1. CoSc2As (Amm2), -2.4% biaxial strain in the (010) plane: GGA-PBEsol calculated E_gap 0.00 eV
2. Ni2Cd2MgO5 (Cm): HSE (remark: doubtful) calculated E_gap 1.49 eV
3. Au2Cu3NiIn2 (Amm2): HSE12+SOC calculated E_gap 0.00 eV
4. ZrSrN2 (I-42d), at 6 GPa: HSE calculated E_gap 3.31 eV
5. CrLaCl2F4 (I4/mmm), spins ferromagnetic: r²SCAN calculated E_gap 2.53 eV
6. HgAg2SiS3Se (Cm): BEEF-vdW calculated E_gap 0.32 eV
7. Sr3BaO3 (Imm2): vdW-DF3-opt2 calculated E_gap 0.29 eV
8. C2H6Mg (P21/c): r²SCAN+D3(BJ) calculated E_gap 3.01 eV